First-principles data

We ran r2SCAN on Li1 Sb1 Sr1 [Pnma] (gap: HSE06, wavelength: 589, thickness: 500) and found that its calculated Kane energy of the transition across the least direct gap is 0.00 eV.